1. h-boron nitride (P6₃/mmc), substitutional carbon on the nitrogen site, at the measured lattice, charge 0, spin 1/2, about D3h symmetry, nucleus: B with 3 N at 1.44 to 1.45 Å, 3.85 Å from the atom with the most spin, mean of 6 alike: hybrid DFT (HSE06) (remark: in a test radical the isotropic part was over 25% off the all-electron value) isotropic ¹¹B hyperfine coupling constant -1.50 MHz, b(¹¹B) (A∥ = a + 2b) 0.38 MHz
2. quartz (silicon dioxide) (P3₂21), substitutional boron on the silicon site next to substitutional germanium on the silicon site, charge +1, spin 1, about C1 symmetry, nucleus: B with 4 O at 1.41 to 1.46 Å, part of the defect, 1.46 Å from the atom with the most spin: PBEsol on HSE06 geometries (remark: HSE06, which gave the structure, may spread the hole too far) isotropic ¹¹B hyperfine coupling constant -12.3 MHz, b(¹¹B) (A∥ = a + 2b) 1.05 MHz, e²qQ/h for ¹¹B -0.52 MHz, N↑ − N↓ in the atom's Voronoi cell -0.020 electrons